First-principles data

triclinic Bi₅SbO₈S (P1, No. 1) was studied in GGA-PBEsol, where its mean Sb–neighbor distance (5 nearest neighbors) equals 2.279 Å.